Calculated properties

HISS gives the (100) face of ordered Ga$_{0.8}$Al$_{0.2}$Sb in I-4, No. 82 (slab thickness = 14.5 Å) (remark: doubtful: it includes the strain energy of another functional's geometry) a surface energy of 0.9 J/m2.
GGA-PBEsol predicts that the (101) face of MoFe$_{4}$ in I4/m, No. 87 (slab thickness = 7.9 Å) has a surface energy of 3.1 J/m2.
HSE gives the (001) face of CoGa$_{2}$Al$_{6}$ in Immm, No. 71 (slab thickness = 12.5 Å) (remark: doubtful: it includes the strain energy of another functional's geometry) a surface energy of 1.0 J/m2.
HISS gives the (100) face of La$_{2}$SnO$_{5}$ in Pbam, No. 55 (slab thickness = 9.8 Å) (remark: doubtful: it includes the strain energy of another functional's geometry) a surface energy of 0.8 J/m2.
r²SCAN gives the (110) face of Ti$_{2}$Pd$_{2}$GaSb in I-42d, No. 122 (slab thickness = 4.3 Å) (remark: doubtful: it includes the strain energy of another functional's geometry) a surface energy of 1.6 J/m2.
GGA-PBEsol predicts that the (100) face of ordered In$_{0.4}$Al$_{0.6}$P in C2, No. 5 (slab thickness = 13.3 Å) has a surface energy of 1.1 J/m2.
DFT-LDA predicts that the (110) face of TiAuAl in F-43m, No. 216 (slab thickness = 12.8 Å) (remark: doubtful: it includes the strain energy of another functional's geometry) has a surface energy of 2.2 J/m2.
DFT-LDA predicts that the (110) face of MnAuCuAl in F-43m, No. 216 (slab thickness = 6.5 Å) (remark: doubtful: it includes the strain energy of another functional's geometry) has a surface energy of 1.8 J/m2.